First-principles data

HSE06 on r2SCAN geometries predicts that an O atom (neighbours Ga at 1.94 Å (which has 4 O), Zn at 2.03 Å (5 O), Ga at 2.04 Å (5 O), Zn at 2.07 Å (4 O); 2.33 Å from the defect) at interstitial H (charge 0; as H on metal; nearest metals Zn at 1.7 Å, In at 2.1 Å, Ga at 2.7 Å, Zn at 2.8 Å and Ga at 3.0 Å) in amorphous InGaZnO4 cooled from the melt at 270 K/ps (remark: a learned potential made the glass; the structure isn't a minimum in HSE06; this form is never the stable one in HSE06) has a spin-up minus spin-down s-electron count in the atomic PAW sphere of 0.004 electrons and a p-projected spin density integrated over the atomic PAW sphere of 0.116 electrons.